crystal & symmetry & system & functional & remark & result \\
\hline
CaMn2As2 & P-3m1 & +1% biaxial strain in the (0001) plane & hybrid DFT (HSE06) & not the ground state & average volume per atom 23.3 Å³/atom \\
monoclinic Ba$_2$BiSbO$_6$ & - & +2% axial strain in the [100] direction & DFT (r2SCAN) & - & maximum first-shell bond length around oxygen 2.010 Å; average lateral strain -0.558 % \\
W$_4$Nb$_3$Mo & Cm & +0.75% biaxial strain parallel to (001) & DFT (r2SCAN) & - & density of states within about 0.2 eV of the Fermi energy 0.474 states/eV per atom; elastic strain energy 2.266 meV atom⁻¹; mean biaxial stress (tension positive) 2.886 GPa \\
ordered Cs$_{0.5}$Rb$_{1.5}$Te & P$\bar{4}$m2 & - & HSEsol & - & lowest Γ-point phonon frequency excluding acoustic modes (imaginary reported as negative) 43.80 1/cm \\
Pd$_2$Ni$_4$ZnCd$_5$ & I4/mmm & at 6 GPa & PET-OMAD-S (machine-learned potential) & without LO-TO splitting & maximum zone-center phonon frequency (no LO-TO splitting) 252 1/cm \\
CsYS$_2$ & R3m & - & SevenNet-0 (machine-learned potential) & - & average volume per atom 29.8 Å³/atom \\
Hg3SbI3 & Pm & - & DFT (r2SCAN) & - & average volume per atom 39.5 Å³/atom \\
Sn$_2$GePb$_5$ & R3m & - & HISS & - & average volume per atom 36.6 Å³/atom \\